Simulation summary

* orthorhombic B2 Fe1 Ni1 (Amm2, no. 38), uniaxial strain ε = -0.75% along [100]: GGA-PBE lattice parameter a 2.973 Å, b 2.923 Å, cell length c 7.361 Å, crystal density 7.069 g/cm3, mean nearest-neighbor separation 1.961 Å, shortest bond length from Fe to its first coordination sphere 2.119 Å
* trigonal Mo2 Se8 Ta1 W1 (P3m1, no. 156), +2% (0001) biaxial strain: PBE+D3(BJ) lattice parameter a 3.383 Å, cell length c 25.21 Å, crystal density 7.897 g/cm3, mean nearest-neighbor separation 2.561 Å, shortest bond length from Mo to its first coordination sphere 2.549 Å, largest Mo–ligand distance in the first coordination shell 2.550 Å
* In5Ga3N8 (P-4), +0.5% biaxial strain in the (001) plane: GGA-PBE lattice parameter a 4.897 Å, cell length c 9.600 Å, crystal density 6.459 g/cm3, mean nearest-neighbor separation 2.048 Å, shortest bond length from In to its first coordination sphere 2.166 Å, largest In–ligand distance in the first coordination shell 2.192 Å
* ordered WS1.5Se0.5, 2D sheet: LDA lattice parameter a 3.161 Å, b 5.469 Å, mean nearest-neighbor separation 2.408 Å, geometric thickness (center to center of the outermost atoms) 3.281 Å
* trigonal ordered Si0.5Ge0.25Sn0.25 (P3m1, no. 156), uniaxial strain ε = -1.5% along [1-100]: GGA-PBEsol lattice parameter a 4.006 Å, cell length c 6.753 Å, crystal density 4.331 g/cm3, mean nearest-neighbor separation 2.443 Å, shortest bond length from Si to its first coordination sphere 2.399 Å, largest Si–ligand distance in the first coordination shell 2.597 Å
* orthorhombic ordered BaZr0.5Ti0.5O3 (Pmm2, no. 25), under 3 GPa pressure: GGA-PBEsol lattice parameter a 4.080 Å, b 8.068 Å, cell length c 4.127 Å, crystal density 6.232 g/cm3, mean nearest-neighbor separation 2.131 Å, shortest bond length from Ba to its first coordination sphere 2.801 Å
* hexagonal Ga2 Lu1 Ni3 (P-62m, no. 189): GGA-PBE lattice parameter a 8.695 Å, cell length c 4.054 Å
* monoclinic Co1 Sb9 Tb4 (C2/m, no. 12): GGA-PBE lattice parameter a 23.72 Å, b 4.106 Å, cell length c 15.30 Å, interaxial angle β in the conventional cell 97.70 deg
* GeSiN2O (Cc), +0.5% biaxial strain in the (100) plane: GGA-PBE lattice parameter a 9.193 Å, b 5.716 Å, cell length c 5.055 Å, crystal density 3.619 g/cm3, mean nearest-neighbor separation 1.708 Å, shortest bond length from O to its first coordination sphere 1.637 Å
* rhombohedral ordered Cd0.5Zn0.5SiO3 (R3, no. 146): GGA-PBEsol lattice parameter a 4.848 Å, cell length c 14.43 Å, crystal density 5.598 g/cm3, mean nearest-neighbor separation 1.846 Å
* Sr3HfSnO7 (I4mm), +1.5% biaxial strain in the (001) plane: GGA-PBEsol lattice parameter a 4.145 Å, cell length c 20.47 Å, crystal density 6.348 g/cm3, mean nearest-neighbor separation 2.170 Å, shortest bond length from Sr to its first coordination sphere 2.367 Å, largest Sr–ligand distance in the first coordination shell 2.931 Å
* monoclinic ordered MoS0.25Se1.75 (Pm, no. 6): PBE+D3(BJ) lattice parameter a 5.643 Å, b 3.259 Å, cell length c 12.65 Å, crystal density 6.916 g/cm3, mean nearest-neighbor separation 2.493 Å, interaxial angle β in the conventional cell 90.01 deg
* tetragonal Au1 Cu1 Hf2 Si4 (P-4m2, no. 115): GGA-PBEsol lattice parameter a 3.712 Å, cell length c 9.033 Å, crystal density 9.739 g/cm3, mean nearest-neighbor separation 2.607 Å, shortest bond length from Hf to its first coordination sphere 2.720 Å, largest Hf–ligand distance in the first coordination shell 3.077 Å
* orthorhombic ordered MnSe0.75Te0.25 (Pmm2, no. 25), uniaxial strain ε = -3.6% along [100]: GGA-PBE lattice parameter a 3.718 Å, b 6.292 Å, cell length c 6.760 Å, crystal density 6.134 g/cm3, mean nearest-neighbor separation 2.662 Å, shortest bond length from Mn to its first coordination sphere 2.621 Å
* MoFeP (Pnma), +1% uniaxial strain along [001]: GGA-PBEsol lattice parameter a 5.833 Å, b 3.623 Å, cell length c 6.726 Å, crystal density 8.540 g/cm3, mean nearest-neighbor separation 2.276 Å, shortest bond length from P to its first coordination sphere 2.199 Å
* HfZr3O8 (Amm2): GGA-PBE lattice parameter a 3.615 Å, b 7.226 Å, cell length c 10.54 Å, crystal density 7.001 g/cm3, mean nearest-neighbor separation 2.074 Å